HSE06 hybrid DFT run on boron nitride (F4̄3m, cubic), Cl-on-N substitution (Cl_{N}), neutral charge state (remark: from a small supercell, whose images affect the defect strongly) finished: Cl self-force constant along the softest principal axis = 25.8 eV/Å², on-site force constant of Cl along the intermediate principal axis = 30.7 eV/Å², largest eigenvalue of the on-site force-constant matrix of Cl = 31.8 eV/Å²